First-principles data

We ran DFT-r2SCAN on monoclinic IrPd₃Sn₄ [No. 6] and found that its electron occupation of the 5d subshell per iridium atom is 8.2, its Ir 5d-band center vs. EF (occupied states) is -2.68 eV, its electron occupation of the 4d subshell per palladium atom is 9.3, its Pd 4d-band center vs. EF (occupied states) is -3.54 eV, its electron occupation of the 5s subshell per tin atom is 1.4 and its Sn 5s-band center vs. EF (occupied states) is -7.66 eV. When tetragonal RhIrPt₆ [No. 123] is calculated with DFT-r2SCAN, the electron occupation of the 4d subshell per rhodium atom is 8.2, the Rh 4d-band center vs. EF (occupied states) is -2.56 eV, the electron occupation of the 5d subshell per iridium atom is 7.9, the Ir 5d-band center vs. EF (occupied states) is -3.23 eV, the electron occupation of the 5d subshell per platinum atom is 8.9 and the Pt 5d-band center vs. EF (occupied states) is -3.72 eV. We ran DFT-r2SCAN on monoclinic Sc₄Mo₂Zn₃C₃ [No. 15] and found that its electron occupation of the 2p subshell per carbon atom is 3.3 and its C 2p-band center vs. EF (occupied states) is -3.47 eV. When orthorhombic CaYAuTe₃ [No. 63] is calculated with r2SCAN+rVV10, the electron occupation of the 4d subshell per yttrium atom is 2.0, the electron occupation of the 5d subshell per gold atom is 9.8, the occupied Au 5d band center relative to the valence band maximum is -4.51 eV, the electron occupation of the 5s subshell per tellurium atom is 1.8, the occupied Te 5s band center relative to the valence band maximum is -11.42 eV and the electron occupation of the 5p subshell per tellurium atom is 4.8. We ran DFT-r2SCAN on monoclinic RbSr₂IO₆ [No. 14] and found that its electron occupation of the 4p subshell per rubidium atom is 5.9, its occupied Rb 4p band center relative to the valence band maximum is -9.25 eV, its electron occupation of the 5p subshell per iodine atom is 1.4, its occupied I 5p band center relative to the valence band maximum is -5.50 eV, its electron occupation of the 2p subshell per oxygen atom is 5.1 and its occupied O 2p band center relative to the valence band maximum is -1.83 eV. We ran DFT-r2SCAN on orthorhombic ordered YAlGe₀.₅Si₀.₅ [No. 38] and found that its electron occupation of the 4d subshell per yttrium atom is 2.2, its Y 4d-band center vs. EF (occupied states) is -2.37 eV, its electron occupation of the 3p subshell per aluminum atom is 2.1, its Al 3p-band center vs. EF (occupied states) is -3.94 eV, its electron occupation of the 4s subshell per germanium atom is 1.3 and its Ge 4s-band center vs. EF (occupied states) is -8.79 eV. We ran DFT-r2SCAN on orthorhombic TiCo₃Al₂ [No. 65] and found that its electron occupation of the 3d subshell per titanium atom is 2.9, its Ti 3d-band center vs. EF (occupied states) is -2.62 eV, its electron occupation of the 3d subshell per cobalt atom is 8.0, its Co 3d-band center vs. EF (occupied states) is -2.30 eV, its electron occupation of the 3p subshell per aluminum atom is 2.5 and its Al 3p-band center vs. EF (occupied states) is -4.08 eV. We ran DFT-r2SCAN on orthorhombic HfTi₆In [No. 38] and found that its electron occupation of the 5d subshell per hafnium atom is 3.1, its Hf 5d-band center vs. EF (occupied states) is -1.49 eV, its electron occupation of the 3d subshell per titanium atom is 2.9, its Ti 3d-band center vs. EF (occupied states) is -1.17 eV, its electron occupation of the 5s subshell per indium atom is 1.2 and its In 5s-band center vs. EF (occupied states) is -6.21 eV.